DFT results

When Al$_{2}$O$_{3}$/Si(001) interface with a nearby oxygen vacancy (d = 6.7 Å into a-Al$_{2}$O$_{3}$ from interface #1, Si(001) (upper face)/Al$_{2}$O$_{3}$, site CN = 3 (to Al)) is calculated with HISS (remark: one site in one model; a metastable level in HSE06; includes a wider rearrangement of the stack; not converged with the cell's size; a lower structure may be missing; the same calculation in HSE06 missed its lab check), the Fermi energy relative to the Si VBM at which charge states +2 and +1 are equally stable is 0.73 eV.
When SiO$_{2}$/Si(111) interface with a nearby oxygen vacancy (within a-SiO$_{2}$, 1.0 Å beyond interface 2, first shell of 2 Si) is calculated with TASK (remark: one site in one model; one charge is only metastable; the same calculation in HSE06 missed its lab check), the Fermi energy relative to the Si VBM at which charge states +1 and 0 are equally stable is -2.75 eV.
We ran r²SCAN on an O vacancy near an interface of the HfO$_{2}$/SiO$_{2}$/Si(001) stack (0.1 Å into the amorphous HfO2 from interface 2, the first interface of SiO2 with HfO2, at a site bonded to 2 Hf + 1 Si) (remark: one site in one model; one charge is only metastable; the glass itself may hold the carrier; a nearby site is lower; a lower state of another sort isn't counted; not converged with the cell's size; the same calculation in HSE06 missed its lab check) and found that its Fermi energy relative to the Si VBM at which charge states 0 and -1 are equally stable is 1.18 eV.
We ran HSE06 on regular Si–Si bond near the Si(001)/Si$_{4}$O$_{5}$N$_{2}$ interface (1.0 Å from interface 1 on the Si side) (remark: one site in one model; one charge is only metastable; this method missed its lab check) and found that its Fermi energy relative to the Si VBM at which charge states +2 and 0 are equally stable is -0.66 eV.
We ran HISS on a near-interfacial V_Si center in a HfO$_{2}$-on-Si(001) stack (4-fold Si-coordinated site in Si, 8.5 Å away from interface 1, where the upper Si(001) face meets HfO$_{2}$) (remark: one site in one model; one charge is only metastable; the same calculation in HSE06 missed its lab check) and found that its Fermi energy relative to the Si VBM at which charge states +2 and +1 are equally stable is -0.08 eV.
When a near-interfacial V_Si center in a Si$_{3}$N$_{4}$-on-Si(001) stack (3.8 Å from interface 1 on the Si side) is calculated with HSE06 (remark: one site in one model; a metastable level; the defect moves or rebonds away from this site; includes a wider rearrangement of the stack; this method missed its lab check), the Fermi energy relative to the Si VBM at which charge states +1 and 0 are equally stable is 0.12 eV.
When H interstitial near the interfaces of Hf$_{0.5}$Zr$_{0.5}$O$_{2}$ on SiO$_{2}$ on Si(001) (0.3 Å into the amorphous SiO2 from interface 4, the lower (001) face of Si against SiO2, bonded to 1 O at charge +1, bonded to 1 Si at charge -1) is calculated with HISS (remark: one site in one model; its depth differs with its charge; the same calculation in HSE06 missed its lab check), the Fermi energy relative to the Si VBM at which charge states +1 and -1 are equally stable is 0.70 eV.